{"compound": "α-cristobalite SiO₂(101) with 4.9 single Si-OH groups per nm²", "system": "etch step (*CH2)(*O)2SiF + HF(g) + H2O(g) → (*O)2SiF2 + *CH3 + H2O(g) (HF breaking the Si-C back bond, with H2O as the proton's relay; CH2 in place of one of the site's O neighbours), 1.63 nm^2 surface supercell", "method": "r²SCAN+rVV10", "d(Si–F) of the new bond in the product [Å]": 1.58, "d(C–H) of the new bond in the product [Å]": 1.08}
{"compound": "Si(111), with one H on each top Si atom", "system": "etch step (*Si)3SiH + HF(g) → (*Si)3SiF + H2(g) (HF replacing H), 1.15 nm² cell", "method": "r²SCAN+rVV10", "d(Si–F) of the new bond in the product [Å]": 1.62}
{"compound": "amorphous Si3N4 with 4.3 NH2 and 4.3 NH per nm²", "system": "etch step (*N)3Si(NH2) + HF(g) + H2O(g) → (*N)2SiF(NH2) + *NH + H2O(g) (HF breaking the Si-N back bond, with H2O as the proton's relay), at the Si that starts bonded to N at 1.73, N at 1.73, N at 1.79 and N at 1.79 Å, whose 1.79 Å bond breaks, 1.16 nm² cell", "method": "r²SCAN+rVV10", "remark": "its edge-sharing tetrahedra may be unusually reactive; one patch of a glass that a learned potential made; one site of one small amorphous model; the surface is metastable, as it has a lower form", "newly formed Si–F bond distance in the product state [Å]": 1.66, "newly formed N–H bond distance in the product state [Å]": 1.01}